regular Si-Si bond with added H and OH near the interface of Si4O5N2 on Si(001), 0.1 Å deep in a-Si$_{4}$O$_{5}$N$_{2}$, measured from interface 2 | TASK (remark: one site in one model; one charge is only metastable; a lower structure may be missing; its depth differs with its charge; the same calculation in HSE06 missed its lab check) | transition level above valence band of Si (+2/+1) -0.14 eV | transition level above valence band of Si (+2/0) -0.83 eV | transition level above valence band of Si (+1/0) -1.52 eV
amorphous In-Ga-Zn-O (In:Ga:Zn = 1:4:1), O atom (bonded to 1 In and 2 Ga at 1.85 to 2.20 Å), defect-free, melt-quenched sample 3 | LAK on r²SCAN geometries (remark: such values missed their lab check; a learned potential made the glass) | quadrupole coupling C_Q of ¹⁷O 5.22 MHz
amorphous In-Ga mixed oxide with a molar In-to-Ga ratio of 1:2, Ga atom (bonded to 6 O; 3.63 Å from the defect) at an O vacancy holding one H (charge -1; as H on metal; the missing O was bonded to 1 In and 2 Ga; nearest metals Ga at 1.8 Å, In at 2.1 Å, Ga at 2.4 Å, In at 3.0 Å and Ga at 3.6 Å) | r²SCAN (remark: not checked against measurements; a learned potential made the glass; it may ionize in a larger cell; metals trap two of the electrons, and in HSE06 such forms are almost never as stable as charge +1; without the cell's charged background, about 0.2 eV higher per unit of positive charge; with the core hole its sign may differ) | initial-state Ga 1s binding-energy shift (relative to its element's mean in the defect-free film) 0.03 eV | initial-state Ga 1s binding-energy shift (relative to the same atom without the defect) -0.03 eV
the reaction CHCHCHCHCHCHO* + O* → CHCHCCHCHCHO* + OH* on Rh(100) | r²SCAN+rVV10//rev-vdW-DF2 (remark: the same calculation in rev-vdW-DF2 missed its lab check) | activation barrier from the separately adsorbed reactants 1.61 eV
hydroxylated m-HfO$_{2}$(001) slab with 7.6 bridge-bonded OH per nm² of surface, surface Hf atom (bonded to 6 O, and to Cl of the adsorbate; 1.1 Å below the adsorbate-free surface's top heavy atom) beside the adsorbed product of the step O-H* + Si2Cl6 → O-Si(SiCl3)Cl2* + HCl (SiCl3 = trichlorosilyl), surface coverage 0.95 nm⁻² | r²SCAN on r²SCAN+rVV10 geometries (remark: the product may have lower forms) | Bader charge of Hf (ground state) 2.62 e | Bader charge of Hf (with the core hole, counting its charge) 2.76 e
gaseous MoOF, name: fluorooxomolybdenum | binary-encounter-Bethe (BEB) theory on G0W0 levels//ωB97X-D3(BJ) (remark: not checked against measurements) | total electron-impact ionization cross section at 70 eV 7.57 Å² | total electron-impact ionization cross section at 100 eV 7.68 Å² | total electron-impact ionization cross section at 200 eV 6.57 Å² | total electron-impact ionization cross section at 500 eV 4.12 Å² | total electron-impact ionization cross section at 1000 eV 2.57 Å²
the reaction CH3CHCH* → CH3CCH* + H* on Al/Cu-terminated η2-CuAl(001) (axes b < c < a) | harmonic transition-state theory on r²SCAN+rVV10//rev-vdW-DF2 (remark: the same calculation in rev-vdW-DF2 missed its lab check on barriers) | log10 of the forward rate constant in s⁻¹ (200 °C) 2.7 | log10 of the forward rate constant in s⁻¹ (300 °C) 4.4 | log10 of the forward rate constant in s⁻¹ (400 °C) 5.6 | log10 of the backward rate constant in s⁻¹ (300 °C, per site at unit coverages) 6.2
α-cristobalite SiO$_{2}$(101) with a single-silanol density of 4.9 nm⁻², band of the O-H stretch of hydrogen-bonded OH bonded to Si (the lower in wavenumber of 2 such; one mode per cell) at the reacting site after the step Hf-O-H* + InMe3 → Hf-O-InMe2* + CH4 (earlier: HfCl4 binds at O-H and loses Cl as HCl, then H2O replaces the grafted group's Cl with OH, releasing HCl (three times)), cell area 1.6 nm² | rev-vdW-DF2 (remark: such values missed their lab check in r2SCAN+rVV10; the product may have lower forms) | harmonic wavenumber 2860 cm-1
2×1-reconstructed (100) face of silicon with one hydrogen atom chemisorbed on every dimer atom, band of the symmetric C-H stretch of CH3 bonded to O (one mode per cell) at the reacting site after the step Si-H* + Hf(MeCp)2Me(OMe) → Si-Hf(MeCp)2(OMe)* + CH4, cell area 1.2 nm² | rev-vdW-DF2 (remark: not checked against measurements; the product may have lower forms) | infrared intensity (per cell, field normal to the surface) 9.7 km/mol
GaAs, silicon-selenium pair (Si$_\text{As}$–Se$_\text{As}$), charge 0, Cs symmetry, local vibrational mode: the 2nd highest of 3 | RPBE at r²SCAN's lattice | harmonic wavenumber (64-site cell, one k-point) 405 cm-1
asymmetric-dimer Si$_{0.5}$Ge$_{0.5}$(100)-p(2×2) dosed from the pristine state to 6.5 adsorbed H per nm², removal of one surface atom as SiH(g), 1.23 nm² surface cell | rev-vdW-DF2//r²SCAN+rVV10 (remark: not checked against measurements; an upper bound; one random arrangement of the alloy) | removal energy (at the easiest site found, with any ligands taken from the surface) 5.71 eV
N substituting for O, with extra H, close to the interface of amorphous Al$_{2}$O$_{3}$ with bixbyite-type In$_{2}$O$_{3}$(001), at a depth of 7.2 Å from interface 1 in bixbyite In$_{2}$O$_{3}$ | HISS (remark: one site in one model; the defect moves or rebonds away from this site; an unsure charge correction; the passivant doesn't stay bonded at the defect; includes a wider rearrangement of the stack; its depth differs with its charge; not checked against measurements) | passivation reaction energy (negative if exothermic) exchanging atoms with H2 molecules (Fermi level at mid-gap of bixbyite In2O3) -1.61 eV
TaAs [I4$_{1}$md], unsupported (001) film with a thickness of 1.17 nm, made, non-symmetric slab, 8 layers of atoms, tantalum-terminated upper face decorated with ordered nitrogen adatoms (8.4 nm⁻²), at 300 K, current parallel to the more resistive <100> axis in the film plane | PBEsol on rescaled r²SCAN geometries (remark: not checked against measurements; for the clean film: a lower magnetic state may have been missed) | ratio to the clean film's ballistic conductance (along the same crystal direction) 0.910
gas-phase dissociation MoCl5(OSiMe3) → MoCl4(OSiMe3) + Cl | ωB97M-V//ωB97X-D3(BJ) (remark: not checked against measurements; far from the other functionals) | bond dissociation energy at 0 K 0.96 eV
first transition state in the aqueous cleavage of the Si-N bond of Si(NH2)2-NH in the ring Si(NH2)2NH(SiH2NH)3 (a cluster model of silicon nitride) by OH⁻, 3 further explicit waters, etchant at 1 mol/L, associative path; at this point: Si-O forms | ωB97M-V/SMD//B3LYP-D4 | Si-N Wiberg bond order (bond to the leaving group) 0.74 | intrinsic atomic orbital charge on the central Si 1.70 e | intrinsic atomic orbital charge on the leaving N -1.18 e | Si-O Wiberg bond order (forming bond) 0.18
reaction 2 Ni(EtCp)2(g) + 3 [Al(CH3)2Cl]2(g) + 5/2 H2(g) → Ni2Al3(s) + 3 Al(CH3)Cl2(g) + 4 cyclo[C(CHCH3)CHCHCHCH](g) + 9 CH4(g) | RPBE//rev-vdW-DF2 (remark: this method missed its lab check, putting depositions too far uphill) | electronic reaction energy -3.83 eV | reaction free energy with each gas at 1 bar (200 °C) -9.26 eV | reaction free energy with each gas at 1 bar (300 °C) -10.37 eV | reaction free energy with each gas at 1 bar (400 °C) -11.46 eV
amorphous In-Ga-Zn oxide (In:Ga:Zn = 1:3:2), Zn atom (bonded to 4 O; 3.20 Å from the defect) at an O vacancy (charge +2; the missing O was bonded to 2 In and 1 Ga; nearest metals In at 2.2 Å, Ga at 2.8 Å, In at 3.0 Å, Zn at 3.2 Å and Ga at 3.3 Å) | HSE06 on r²SCAN geometries (remark: such values missed their lab check; a learned potential made the glass) | quadrupole coupling C_Q of ⁶⁷Zn 31.0 MHz
reaction AlH3(N(CH3)3)* → AlH2(N(CH3)3)* + H* on Al/Co-terminated CoAl(110) precovered with 6.6 CO per nm², surface cell area 0.91 nm² | harmonic transition-state theory on r²SCAN+rVV10//rev-vdW-DF2 (remark: the same calculation in rev-vdW-DF2 missed its lab check on clean surfaces' barriers; the saddle has no imaginary mode on a rigid slab; the slab's lower magnetic state isn't used; may be too fast, as any rise to the separated fragments isn't counted) | log10 of the forward rate constant in s⁻¹ (200 °C) 2.0 | log10 of the forward rate constant in s⁻¹ (300 °C) 3.9 | log10 of the forward rate constant in s⁻¹ (400 °C) 5.2 | log10 of the reaction probability per collision from the gas (300 °C, if the layer doesn't block it) 0.0
MoN [Pnma], boron interstitial (B$_\text{i}$), B replaces N and the displaced N goes off-lattice (lowest-energy site), 1 N neighbours, vs. α-rhombohedral B | r²SCAN (remark: not checked against measurements; the defect's cell may have distorted, which slightly raises its energy) | solution energy (without zero-point energy) 3.38 eV
an extra Ag atom in amorphous SiO2 with one OH group to six Si, charge 0, mean over cells | HSE06 on r²SCAN geometries (remark: not checked against measurements; the glass is a bond-switching model; a lower path may be missing) | barrier to migrate 10 Å from its lowest site 1.06 eV
added boron atom in amorphous Ta$_{4}$N$_{5}$, in one cell, at the most stable site, with nearby atoms N 1.44, N 1.44, N 1.47, Ta 2.55, Ta 2.56, Ta 2.77, Ta 2.85, Ta 3.01 Å away, without zero-point energy | PBEsol on rescaled r²SCAN geometries (remark: not checked against measurements; a most stable site has a host atom moved to another place, and a lower one may have been missed; a learned potential made the glass) | solution energy at the most stable site (per atom, from α-rhombohedral B) -0.85 eV
Si diffusion along the Σ3 (110) twist grain boundary in bcc W | RPBE (remark: the same calculation in r2SCAN missed its lab check) | activation energy including any defect formation (along [1-12]) 4.13 eV | activation energy including any defect formation (along [1-1-1]) 4.13 eV | activation energy in the easiest direction minus the bulk's -0.56 eV | activation energy in the easiest direction minus the bulk's, plus the segregation energy -0.87 eV
ZnSnO$_{3}$ glass, reaction Zn-O + H2O → Zn-OH + H-O of one molecule with one Zn-O bond, single typical site, bond length 2.06 Å, first shell of target Zn: 5 O, of leaving O: 2 Sn and 2 Zn, angles to the bond at O: 104°, 109°, 110° | rev-vdW-DF2 on r²SCAN+rVV10 geometries (remark: the same calculation in r2SCAN+rVV10 missed its lab check on reaction energies; a learned potential made the glass; other bonds change too; the search is unsure in glasses with a metal; the energy may include a settling of the glass) | reaction energy (from the free gas and the empty glass, negative if favourable) 1.18 eV
GaN(0001) with three Cl for every four top Ga atoms, one impact of a neutral 25 eV Xe atom, incident along the surface normal, on a trajectory passing 1.42 Å from the Cl atom 1.8 Å above the top and 0.16 Å from the Ga atom 0.1 Å below the top, substrate at 0 K | r²SCAN+rVV10 on r²SCAN geometries (remark: not checked against measurements; one trajectory, not a mean; too near zero to tell its sign) | lasting energy change (of the relaxed slab and whatever left it, at rest, over the untouched slab and the free projectile) 0.00 eV